Simulation summary

amorphous SiO₂ with a surface OH concentration of 4.1 × 10¹⁴ cm⁻², etch step (*O)3SiF + PF5(g) → (*O)2SiF2 + *OPF4 (PF5 breaking the Si-O back bond), Si site with initial bond lengths Si-F 1.58 Å and Si-O 1.60, 1.61, 1.63 Å, breaking the 1.60 Å bond, 1.45 nm² cell by transition-state theory on RPBE//r²SCAN+rVV10 (remark: r2SCAN+rVV10 missed its lab check on barriers; one patch of a glass that a learned potential made; one site of one small amorphous model; the reference surface relaxed to a lower form; the surface is metastable, as it has a lower form) → base-10 logarithm of the reaction rate in s⁻¹ per unoccupied site, starting from the gaseous reactant at 1 Torr and 25 °C -32.2, base-10 logarithm of the reaction rate in s⁻¹ per unoccupied site, starting from the gaseous reactant at 1 Torr and 250 °C -18.5, base-10 logarithm of the reaction rate in s⁻¹ per unoccupied site, starting from the gaseous reactant at 1 Torr and 600 °C -11.1
H-terminated Ge(111) (one H per surface Ge atom), etch step (*Ge)GeH2Cl + HF(g) → *GeH + GeH2ClF(g) (HF breaking the last Ge-Ge back bond), 1.25 nm² surface cell by transition-state theory on HSE06-D3(BJ)//r²SCAN+rVV10 with a ωB97M-V cluster correction (remark: r2SCAN+rVV10 missed its lab check on barriers) → base-10 logarithm of the reaction rate in s⁻¹ per unoccupied site, starting from the gaseous reactant at 1 Torr and 25 °C -27.5, base-10 logarithm of the reaction rate in s⁻¹ per unoccupied site, starting from the gaseous reactant at 1 Torr and 250 °C -14.5, base-10 logarithm of the reaction rate in s⁻¹ per unoccupied site, starting from the gaseous reactant at 1 Torr and 600 °C -7.4, log10 of the rate constant in s⁻¹ for reaction from the adsorbed state at 25 °C -22.3, log10 of the rate constant in s⁻¹ for reaction from the adsorbed state at 250 °C -7.6
β-Si₃N₄(0001) with NH₂ and NH coverages of 6.0 and 6.0 nm⁻², etch step (*N)SiF3 + H2S(g) → *NH + SiF3(SH)(g) (H2S breaking the last Si-N back bond; once the site has reacted with 2 HF; the site also has a dative bond), 1.50 nm² surface cell by transition-state theory on HSE06-D3(BJ)//r²SCAN+rVV10 with a CCSD(T) cluster correction (remark: r2SCAN+rVV10 missed its lab check on barriers; other bonds change too; the reference surface relaxed to a lower form) → base-10 logarithm of the reaction rate in s⁻¹ per unoccupied site, starting from the gaseous reactant at 1 Torr and 25 °C -15.9, base-10 logarithm of the reaction rate in s⁻¹ per unoccupied site, starting from the gaseous reactant at 1 Torr and 250 °C -8.2, base-10 logarithm of the reaction rate in s⁻¹ per unoccupied site, starting from the gaseous reactant at 1 Torr and 600 °C -3.9, log10 of the rate constant in s⁻¹ for reaction from the adsorbed state at 25 °C -11.1, log10 of the rate constant in s⁻¹ for reaction from the adsorbed state at 250 °C -1.3, log10 of the rate constant in s⁻¹ for reaction from the adsorbed state at 600 °C 3.9